At the r2SCAN with HSE06 band edges level, a native strontium interstitial (Sr_i) in SrTiN2 (P4/nmm, no. 129) (defect formation energy minimized over growth conditions) (remark: further charges may be stable) shows a ΔEf(q = +2) with the Fermi energy at the VBM of 0.02 eV. At the DFT-HSE06 level, Cr on Al's site in amorphous Al2O3 (remark: this method missed its lab check; a learned potential made the glass; often inside a band) shows a σ of the vertical level E − EV over sites, q = 0 → +1 of 0.18 eV and a σ of the vertical level E − EV over sites, q = 0 → -1 of 0.41 eV. At the r2SCAN with HSE06 band edges level, antisite tungsten on the lanthanum sublattice (W_La) in beta-La2WO6 (4a position with (x, y, z) = (0.07, 0.08, 0.92)) (remark: further charges may be stable) shows a transition level ε(2-/3-) measured from the VBM of 4.37 eV and a transition level ε(2-/3-) measured down from the CBM of 0.38 eV. At the DFT-r2SCAN level, Pd3Au4Al4 (Immm, no. 71) shows an electric field gradient Vzz at Au of -18.8 ×10²¹ V/m², an electric field gradient asymmetry η at the gold nucleus of 0.53, an unsigned quadrupole coupling constant (QCC) of Au of 249 MHz and a highest nuclear quadrupole resonance frequency of gold of 130 MHz. According to r2SCAN with HSE06 band edges, an oxygen substitutional on nitrogen (O_N) in pyrite PtN2 (in equilibrium with the host's decomposition products) has a ΔEf(q = +1) with the Fermi energy at the VBM of -0.12 eV. According to DFT-r2SCAN, Ir-193 Mossbauer data on SrMnIrAs2 (I-4m2, no. 119) has a quadrupole splitting (QS) at the Ir site of 1.37 mm/s, an electric field gradient Vzz at Ir of 8.87 ×10²¹ V/m² and an electric field gradient asymmetry η at the iridium nucleus of 0.01. At the HSE06 with spin–orbit coupling level, mobile holes (h⁺) in CaAg2O4 (I4_1/a, no. 88) shows a thermopower at 600 K for a doping level of 1e+18 cm⁻³ of 841 μV K⁻¹, a thermopower at 600 K for a doping level of 1e+19 cm⁻³ of 642 μV K⁻¹, a thermopower at 600 K for a doping level of 1e+20 cm⁻³ of 444 μV K⁻¹ and a thermopower at 600 K for a doping level of 1e+21 cm⁻³ of 247 μV K⁻¹. At the DFT-HSE06 level, hydrogen in an interstitial position (H_i) in In3AlAs4 (P-43m, no. 215) shows a transition level ε(+/-) measured from the VBM of 0.91 eV and a transition level ε(+/-) measured down from the CBM of 0.12 eV. At the DFT-r2SCAN level, Sc2IrPd (P4/mmm) shows an electric field gradient Vzz at Ir of -9.87 ×10²¹ V/m² and an electric field gradient asymmetry η at the iridium nucleus of 0.00. At the r2SCAN+rVV10 with HSE06 band edges level, monolayer BiOBr on Pt(100) (remark: this method failed a lab check: a barrier's change between two contacts, against spectra) shows an electron injection barrier of -0.269 eV. At the r2SCAN with spin–orbit coupling level, WMo2Te6 (P3m1, no. 156) (remark: The undoped crystal's own electrons and holes change the coefficient by 10 μV/K or more up to 10¹⁸ per cm³ at 600 K and up to 10¹⁹ at 900 K, and the second set's often at heavier doping and lower temperature too. Those values hang on the gap, and on giving electrons and holes the same relaxation time. r2SCAN usually makes a gap too narrow. HSE06 gives these bands a gap of 0.87 eV) shows an intrinsic electron or hole concentration at 300 K of 6.1e+13 cm⁻³. At the r2SCAN+U level, SrMo3O6(PO4)2 (P2_1/m, no. 11) (temp. 300 K) shows a median vg of heat-carrying phonons along the κ_max direction of 2.0 km/s and a median lifetime of phonons carrying heat along the best-conducting direction of 4.0 ps. At the DFT-r2SCAN level, Ca2La3Zn3 (Immm, no. 71) shows an atomic volume of 30 Å^3/atom. At the r2SCAN with spin–orbit coupling level, CoCrSe2 (Pmm2, no. 25) shows an orbital magnetic moment of chromium with spins along the a axis of 0.004 Bohr magnetons and a Cr orbital moment for magnetization along the b axis of 0.003 Bohr magnetons. According to DFT-r2SCAN, BaIr2Sn2 (I4/mmm, no. 139) has an electric field gradient Vzz at Ir of -4.14 ×10²¹ V/m² and an electric field gradient asymmetry η at the iridium nucleus of 0.00. At the DFT-HSE06 level, La2PdO5 (I4/m, no. 87) shows a calculated energy gap of 0.4 eV.